Computed values

compound & case & functional & bond length d(Br-Al) [Å] & height relative to the topmost heavy atom of the surface before adsorption [Å] \\
\hline
clean Cu(111) surface & Br atom (bonded to Al) of intact adsorbed AlBr3, θ = 1.14 nm⁻² & r2SCAN+rVV10 & 2.26 & 3.8 \\